First-principles data

Crystal, Symmetry, System, Theory, Remark, Electron affinity [eV], observed
orthorhombic zinc oxide (ZnO), Pbca, "(0 1 0) face, 9.6 Å thick film", optB88-vdW, -, 4.6, ZnO (P63mc): electron affinity = 4.35 eV (approximate)
trigonal BaMg2P2O8, P-3, "(10-11) face, 8.0 Å thick film", HSE06, -, 1.4, -
orthorhombic MgLa2O4, Cmce, "(1 1 0) face, 12.5 Å thick film", LAK, -, 1.4, -
orthorhombic CuGeNO, Pmc2_1, "(0 1 0) face, 13.5 Å thick film", HSE06, -, 4.2, -
ZrS2Br2, -, "Cl substituting for Br in a sheet, 3.57% Cl", HSE06, doubtful: the result may have an error that comes from the set-up or the analysis, 4.3, -
monoclinic K5AuCl4, C2/m, "(0 1 0) face, 8.9 Å thick film", optPBE-vdW, -, 2.0, -
AgGaTe2, P21/c, "(010) surface, 8.2 Å film", PBEsol, -, 4.0, -
W2Mo3Se10, -, two-dimensional crystal, PBEsol, -, 3.7, -
Pb3SnSe4, -, "(110) thin film, thickness ≈ 12 Å, indexed as {100} in the underlying cubic cell, Cd substituted for the outermost Sn", HISS, -, 3.4, -
orthorhombic KTl2Br3, Immm, "(0 1 0) face, 16.4 Å thick film", LDA, -, 2.9, -
monoclinic strontium selenite (SrSeO3), P2_1/m, "(0 0 1) face, 12.5 Å thick film", WC, -, 1.5, -
ZrSe2Cl2, C2/m, "sheet, 1 layer", HSE06+D3, -, 4.1, -
SrAu2SiSe4, I222, "(100) surface, 16.4 Å film", r2SCAN, -, 3.8, -
monoclinic cesium tetrafluoroarsenate(III) (CsAsF4), C2, "(1 0 0) face, 11.4 Å thick film", WC, -, 2.4, -
trigonal BaMg2FeH8, P-3m1, "(10-10) face, 3.9 Å thick film", LDA, -, 2.6, -
rhombohedral MgPtO3, R3c, "(11-20) face, 7.7 Å thick film", BEEF-vdW, -, 6.3, -